{"formula": "Pd2Ag7", "sg": "P-31m", "case": "(0001) surface, 20.8 Å film", "xc": "EAM (force field)", "surface energy per unit area [J/m2]": 0.84}
{"formula": "B2 OsAl", "case": "(110)-oriented surface, 6.4 Å thin film", "xc": "HSE", "remark": "doubtful: it includes the strain energy of another functional's geometry", "surface energy per unit area [J/m2]": 2.67}
{"formula": "MgNi4P2", "sg": "R-3m", "case": "(11-20) surface, 7.5 Å film", "xc": "DFT-LDA", "remark": "doubtful: it includes the strain energy of another functional's geometry", "surface energy per unit area [J/m2]": 1.80}
{"formula": "Ti3C2O", "sg": "C2/m", "case": "(010) surface, 13.6 Å film", "xc": "GGA-PBEsol", "surface energy per unit area [J/m2]": 2.66}